r2SCAN+D3(BJ) run on C₂H₆Hg (space group P2₁/c), pressure: 0.5 GPa (remark: doubtful) finished: reciprocal of the direction-averaged inverse hole effective mass = 1.979 m₀
GAM run on AgZnAlSe₃ (space group Cc) finished: reciprocal of the direction-averaged inverse hole effective mass = 0.986 m₀